rev-vdW-DF2 run on Bi2Na2O2SSe in P4mm (remark: doubtful: it includes the strain energy of another functional's geometry) finished: formation energy per atom = -1.1 eV per atom
BLYP run on SnAlTiPbO6 in Pm finished: formation energy per atom = -2.2 eV per atom
r2SCAN meta-GGA run on NiLa3O in Pm-3m finished: density = 6.713 g/cm^3, ⟨dNN⟩ = 2.682 Å, a-axis lattice constant = 4.954 Å, average nearest-neighbor distance at the 12-coordinate Ni site = 3.503 Å
HSE12s+SOC run on ordered Zr2In0.5Ga0.5 in C2/m finished: density of states within about 0.2 eV of the Fermi energy = 0.442 states/eV per atom
PET-OMAD-S (machine-learned potential) run on TiGe in P213 finished: min. optical phonon freq. at Γ (imag. as negative) = 84.54 cm^-1
DFT (PBEsol) run on InTlSr2Br5Cl in P1 finished: bulk modulus = 19 GPa
DFT (PBEsol) run on InYS2 in R3m finished: bulk modulus = 46 GPa
DFT (PBEsol) run on CaNi2LiZn2 in P-3m1 (remark: without LO-TO splitting) finished: maximum zone-center phonon frequency (no LO-TO splitting) = 384 cm^-1